{"formula": "amorphous indium gallium zinc oxide with an atomic ratio of In:Ga:Zn = 2:1:1", "case": "O atom (bonded to 1 In and 2 Ga; 2.80 Å from the defect) at an O vacancy with one H 3.1 Å away (charge -1; as H on metal; the missing O was bonded to 1 Ga and 2 Zn; the metals nearest to the vacant site are Zn at 1.6 Å, Ga at 1.6 Å, Zn at 2.2 Å, Zn at 2.6 Å and In at 3.3 Å)", "xc": "HSE06 on r2SCAN geometries", "remark": "such values missed their lab check; a learned potential made the glass; the structure isn't a minimum in HSE06; it may ionize in a larger cell; metals trap two of the electrons, and in HSE06 such forms are almost never as stable as charge +1", "nuclear quadrupole coupling constant C_Q of ¹⁷O [MHz]": 5.53}
{"formula": "amorphous InZnO_x (In/Zn = 1/1)", "case": "O atom (bonded to 3 In and 1 Zn; 3.78 Å from the defect) at interstitial H (charge +1; as a hydroxyl; nearest metals Zn at 2.5 Å, Zn at 2.5 Å, In at 2.7 Å, In at 3.0 Å and In at 3.0 Å)", "xc": "DFT (r2SCAN)", "remark": "such values missed their lab check; a learned potential made the glass", "nuclear quadrupole coupling constant C_Q of ¹⁷O [MHz]": 3.80, "η_Q": 0.50}
{"formula": "amorphous indium gallium zinc oxide with an atomic ratio of In:Ga:Zn = 1:4:1", "case": "O atom (bonded to 2 Ga at 1.78 to 1.80 Å), non-defective cell, melt-quench realization 6", "xc": "HSE06 on r2SCAN geometries", "remark": "such values missed their lab check; a learned potential made the glass", "nuclear quadrupole coupling constant C_Q of ¹⁷O [MHz]": -5.56}
{"formula": "amorphous InGaO_x (In/Ga = 1/2)", "case": "O atom (bonded to 3 Ga; 2.90 Å from the defect) at an O vacancy holding one H (charge -1; as H on metal; the missing O was bonded to 1 In and 2 Ga; nearest metals Ga at 1.7 Å, Ga at 1.9 Å, In at 2.2 Å, In at 3.2 Å and Ga at 3.5 Å)", "xc": "HSE06 on r2SCAN geometries", "remark": "such values missed their lab check; a learned potential made the glass; the structure isn't a minimum in HSE06; metals trap two of the electrons, and in HSE06 such forms are almost never as stable as charge +1", "nuclear quadrupole coupling constant C_Q of ¹⁷O [MHz]": 6.49}
{"formula": "amorphous In-Ga-Zn oxide (In:Ga:Zn = 1:3:6)", "case": "O atom (bonded to 2 Ga and 2 Zn; 3.87 Å from the defect) at an O vacancy holding one H (charge +1; as H on metal; the missing O was bonded to 1 Ga and 2 Zn; nearest metals Zn at 1.8 Å, Ga at 1.8 Å, Ga at 2.8 Å, Zn at 2.9 Å and Zn at 3.4 Å)", "xc": "LAK on r2SCAN geometries", "remark": "such values missed their lab check; a learned potential made the glass", "nuclear quadrupole coupling constant C_Q of ¹⁷O [MHz]": -2.43}
{"formula": "amorphous In-Ga-Zn oxide (In:Ga:Zn = 1:2:1)", "case": "O atom (bonded to 2 In, 1 Ga and 1 Zn; to 2 In and 1 Zn without the defect; 3.88 Å from the defect) at an O vacancy holding two H (charge +2; as one H on metal and a hydroxyl; the missing O was bonded to 1 In, 1 Ga and 1 Zn; nearest metals Zn at 1.9 Å, Ga at 2.1 Å, In at 2.9 Å, Ga at 3.3 Å and Ga at 3.3 Å)", "xc": "HSE06 on r2SCAN geometries", "remark": "such values missed their lab check; a learned potential made the glass", "nuclear quadrupole coupling constant C_Q of ¹⁷O [MHz]": -2.12}
{"formula": "amorphous Ga-Zn oxide (Ga:Zn = 1:1)", "case": "O atom (bonded to 2 Ga and 1 Zn; 3.51 Å from the defect) at an O vacancy with one H 2.8 Å away (charge -1; as H on metal; the missing O was bonded to 2 Ga and 1 Zn; the metals nearest to the vacant site are Ga at 1.5 Å, Zn at 1.9 Å, Ga at 2.1 Å, Zn at 3.3 Å and Ga at 3.4 Å)", "xc": "HSE06 on r2SCAN geometries", "remark": "such values missed their lab check; a learned potential made the glass; metals trap two of the electrons", "nuclear quadrupole coupling constant C_Q of ¹⁷O [MHz]": 5.27}
{"formula": "amorphous Ga-Zn oxide (Ga:Zn = 5:1)", "case": "O atom (bonded to 3 Ga at 1.84 to 1.92 Å), defect-free, quenched sample 8", "xc": "DFT (r2SCAN)", "remark": "such values missed their lab check; a learned potential made the glass", "nuclear quadrupole coupling constant C_Q of ¹⁷O [MHz]": 5.16, "η_Q": 0.44}
{"formula": "amorphous GaZnO_x (Ga/Zn = 2/1)", "case": "O atom (bonded to 2 Ga and 2 Zn; 3.40 Å from the defect) at interstitial H (charge +1; as a hydroxyl; nearest metals Zn at 2.4 Å, Ga at 2.4 Å, Ga at 2.5 Å, Zn at 2.6 Å and Ga at 2.7 Å)", "xc": "HSE06 on r2SCAN geometries", "remark": "such values missed their lab check; a learned potential made the glass", "nuclear quadrupole coupling constant C_Q of ¹⁷O [MHz]": -2.71}
{"formula": "amorphous indium gallium zinc oxide with an atomic ratio of In:Ga:Zn = 5:1:6", "case": "O atom (bonded to 1 In and 3 Zn; 2.84 Å from the defect) at an O vacancy holding two H (charge 0; as two H on metals; the missing O was bonded to 4 Zn; nearest metals Zn at 1.9 Å, Zn at 1.9 Å, Zn at 1.9 Å, Zn at 2.2 Å and Ga at 3.5 Å)", "xc": "DFT (r2SCAN)", "remark": "such values missed their lab check; a learned potential made the glass", "nuclear quadrupole coupling constant C_Q of ¹⁷O [MHz]": 2.07, "η_Q": 0.60}
{"formula": "amorphous indium gallium zinc oxide with an atomic ratio of In:Ga:Zn = 1:1:2", "case": "O atom (bonded to 1 In and 3 Zn; 2.78 Å from the defect) at an O vacancy holding two H (charge 0; as two H on metals; the missing O was bonded to 2 In and 2 Zn; nearest metals Zn at 1.8 Å, In at 2.2 Å, In at 2.4 Å, Zn at 2.6 Å and Ga at 3.3 Å)", "xc": "DFT (r2SCAN)", "remark": "such values missed their lab check; a learned potential made the glass", "nuclear quadrupole coupling constant C_Q of ¹⁷O [MHz]": 3.00, "η_Q": 0.25}
{"formula": "amorphous In-Zn oxide (In:Zn = 5:1)", "case": "O atom (bonded to 4 In; 3.84 Å from the defect) at an O vacancy with one H 4.1 Å away (charge +1; as H on metal; the missing O was bonded to 4 In; the metals nearest to the vacant site are In at 2.2 Å, In at 2.3 Å, In at 2.5 Å, In at 2.7 Å and Zn at 2.9 Å)", "xc": "LAK on r2SCAN geometries", "remark": "such values missed their lab check; a learned potential made the glass", "nuclear quadrupole coupling constant C_Q of ¹⁷O [MHz]": 2.10}